Ti₂TaNbC₄ (space group #10), V_Nb⁰ defect, 32-atom cell | AM05 | mean density of states in a window of roughly ±0.4 eV centred on E_F 0.282 states/eV per atom
ordered Sn₀.₅Si₀.₅O₂ (space group #5) | r²SCAN (remark: doubtful: it includes the strain energy of another functional's geometry) | ΔH_f -2.23 eV per atom
Cd₃S₂Se (space group #156), As_S defect (site 2 of 2), 1 in 8 | GGA-PBEsol | substitutional energy 2.21 eV
Nb3VC2 (space group P3m1) | GGA-PBE | ΔH_f -0.50 eV per atom
ordered InSe₀.₅S₀.₅ (space group #160), freestanding sheet, 4 layers | PBE+D3 (remark: doubtful) | VBM depth below vacuum 5.93 eV
Ga₂Al₃As₄Sb (space group #160), (11-20)-oriented surface, 4.1 Å film | PET-MAD-S 1.6 (machine-learned potential) | specific surface energy 0.59 J/m^2
SiC (space group I4/mmm), N substituting for C, under +2% of biaxial strain in the (001) plane, 1 in 16 | PBE+D3(BJ) (remark: doubtful) | mean density of states in a window of roughly ±0.4 eV centred on E_F 0.076 states/eV per atom
cubic Ag₂O, F_O defect, 1 in 8 | GGA-PBE (remark: doubtful) | substitutional energy -0.49 eV
NbW4 (space group R-3m) | MACE-MPA-0 (machine-learned potential) | elastic tensor component C44 151.6 GPa
ordered Sn₀.₅Ge₀.₅O₂ (space group #65), (010)-oriented surface, 13.1 Å film | GGA-PBEsol | computed electronic band gap 0.97 eV
TiTaSi₄ (space group #38), (010)-oriented surface, 3.5 Å film | GGA-PBE | mean density of states in a window of roughly ±0.2 eV centred on E_F 0.960 states/eV per atom
LiCaAlF₆ (space group #149), (11-20)-oriented surface, 10.0 Å film | PBE0@PBE | electron affinity (EA) 1.46 eV
PdSeS (space group P21/c), (001) surface, 11.3 Å film | PW91 (remark: doubtful: it includes the strain energy of another functional's geometry) | specific surface energy 0.56 J/m^2
GdPd3 (space group Pm-3m), (111) surface, 9.4 Å film | GGA-PBE | E_vac − E_F 3.76 eV
YAlO3 (space group R-3c) | WC | computed electronic band gap 5.00 eV
Ti₂Nb₅ (space group #12) | GGA-PBE | a-axis length 18.99 Å | lattice constant b 4.628 Å | c lattice constant 2.854 Å | ρ 7.459 g/cm^3 | mean distance to the closest neighbouring atom 2.815 Å | angle β between the conventional lattice vectors a and c 95.76 deg
Ni₃Sn (space group #59), (100)-oriented surface, 4.3 Å film | GGA-PBE | mean distance to the closest neighbouring atom 2.524 Å | separation of the film's two opposite outermost atomic planes 2.633 Å | shortest interatomic distance 2.470 Å
Pt4S3Se5 (space group P3m1), I substituting for S (site 1 of 3), 1 in 9 | r2SCAN+D3(BJ) | mean density of states in a window of roughly ±0.4 eV centred on E_F 0.240 states/eV per atom
InGaZnO₄ (space group #160) | SevenNet-0+D3(BJ) (machine-learned potential) | ΔH_f -1.74 eV per atom
Na₃AgS₂ (space group #72), S_Ag⁰ defect, 24-atom cell, from the pure elements | MACE-MPA-0+D3(BJ) (machine-learned potential) | defect formation enthalpy ΔH_f 0.51 eV
ordered Sc₀.₅Al₀.₅N (space group #187) | HSE06 | computed electronic band gap 3.08 eV
ordered CsBr₀.₅I₀.₅ (space group #123), (110)-oriented surface, 9.3 Å film | HSE06@PBE | electron affinity (EA) 1.28 eV
ordered Hf₀.₇₅Ti₀.₂₅ (space group #44) | PET-OMat-S (machine-learned potential) | average volume per atom 21.3 Å^3/atom
ScTiH₄ (space group #166), Zr_Ti defect, 1 in 4 | GGA-PBE | mean density of states in a window of roughly ±0.4 eV centred on E_F 0.309 states/eV per atom